Computed values

tetragonal In1 Lu1 O8 V2 in I-4m2 was studied in HSE06 (remark: doubtful: the cell and its end members may not have kept one structure), where its enthalpy of mixing ΔH<sub>mix</sub> from the I41/amd end members LuVO<sub>4</sub> and InVO<sub>4</sub> equals 8.811 meV/atom.